First-principles data

monoclinic HfO2 in P21/c, Y on Hf's site next to interstitial Cu, charge +1, spin 1/2, about C1 symmetry, nucleus: Hf with 7 O at 2.05 to 2.20 Å and 1 Cu at 2.55 Å, 2.55 Å from the atom with the most spin by r²SCAN on HSE06 geometries => net unpaired spin inside the atomic Voronoi polyhedron -0.005 electrons
4H-SiC in P63mc, F on C's site next to vanadium (V, which isn't a vacancy) on Si's site, 4H polytype, charge +3, spin 1/2, on the quasi-cubic site of C and the quasi-cubic site of Si, about C1 symmetry, nucleus: Si with 4 C at 1.85 to 1.94 Å and 1 V at 2.62 Å, 2.62 Å from the atom with the most spin by HSE => net unpaired spin inside the atomic Voronoi polyhedron 0.015 electrons, s-orbital spin population in the atom's PAW sphere 0.003 electrons, PAW-sphere p spin population of the atom -0.001 electrons, d-projected spin magnetization within the atom's PAW sphere 0.007 electrons
baddeleyite (ZrO2), Cl on the O site complexed with Nb on the Zr site (ClO–NbZr), charge -1, spin 1/2, on the O site with 3 Zr at a mean 2.09 Å, about C1 symmetry, nucleus: Zr with 6 O at 2.03 to 2.26 Å and 1 Cl at 2.61 Å, 3.62 Å from the atom with the most spin by DD-PBE0 on HSE06 geometries => net unpaired spin inside the atomic Voronoi polyhedron 0.002 electrons
diamond cubic Si in Fd-3m, substitutional Zn complexed with an interstitial Cr atom (Zn_Si–Cr_i), charge -1, spin 5/2, about C3v symmetry, nucleus: Si with 3 Si at 2.34 to 2.38 Å, 1 Zn at 2.45 Å and 1 Cr at 2.68 Å, 2.68 Å from the atom with the most spin, mean of 3 alike by PBEsol on HSE06 geometries => net unpaired spin inside the atomic Voronoi polyhedron 0.067 electrons
HfZrO4 in Pc, F on O's site next to Sc on Hf's site, polar orthorhombic phase, Hf and Zr in alternate (001) planes, charge +1, spin 1/2, on the O site with 2 Hf and 1 Zr at a mean 2.11 Å, about C1 symmetry, nucleus: Sc with 6 O at 2.07 to 2.25 Å and 1 F at 2.15 Å, part of the defect, 2.25 Å from the atom with the most spin by HSE (remark: a lower, rearranged state exists) => net unpaired spin inside the atomic Voronoi polyhedron -0.008 electrons, s-orbital spin population in the atom's PAW sphere -0.001 electrons, PAW-sphere p spin population of the atom -0.001 electrons, d-projected spin magnetization within the atom's PAW sphere -0.008 electrons